| crystal | symmetry | method | computed E_gap [eV] |
|---|---|---|---|
| Co2TcO6 | P-31m, no. 162 | r²SCAN | 0.00 |
| caesium metaarsenite (CsAsO2) | Cc, no. 9 | DD-RSH-CAM with spin-orbit coupling | 6.02 |